{"compound": "monoclinic ordered Mg0.125Zn0.875O", "space_group": "Cm", "method": "r²SCAN shifted to the HSE06 gap", "onset of direct absorption at 1 per μm [eV]": 2.84, "computed onset above band gap [eV]": 0.02, "onset of direct absorption at 10 per μm [eV]": 3.53, "direct absorption at 589 nm [per μm]": 0.00, "efficiency of an ideal solar cell 0.5 μm thick by direct absorption [%]": 6.5}
{"compound": "tetragonal Sr3CdF8", "space_group": "I4/mmm", "method": "r²SCAN shifted to the HSE06 gap", "onset of direct absorption at 1 per μm [eV]": 7.64, "computed onset above band gap [eV]": 0.34, "onset of direct absorption at 10 per μm [eV]": 8.08, "direct absorption at 589 nm [per μm]": 0.00, "efficiency of an ideal solar cell 0.5 μm thick by direct absorption [%]": 0.0}
{"compound": "monoclinic C7H11N3O5", "space_group": "P21", "method": "r²SCAN+rVV10 shifted to the HSE06 gap", "onset of direct absorption at 1 per μm [eV]": 6.14, "computed onset above band gap [eV]": 0.07, "onset of direct absorption at 10 per μm [eV]": 6.17, "direct absorption at 589 nm [per μm]": 0.00, "efficiency of an ideal solar cell 0.5 μm thick by direct absorption [%]": 0.0}
{"compound": "monoclinic Rb2Zn(SO4)2·6H2O", "space_group": "P21/c", "method": "r²SCAN shifted to the HSE06 gap", "onset of direct absorption at 1 per μm [eV]": 7.98, "computed onset above band gap [eV]": 1.13, "onset of direct absorption at 10 per μm [eV]": 8.92, "direct absorption at 589 nm [per μm]": 0.00, "efficiency of an ideal solar cell 0.5 μm thick by direct absorption [%]": 0.0}